r2SCAN predicts that ScAgH (space group No. 129) has a density ρ of 6.20 g/cc, an E_compound − E_competing phases of 25 meV/atom, a cohesion energy of 3.57 eV/atom and a DOS at EF of 0.35 per eV per atom.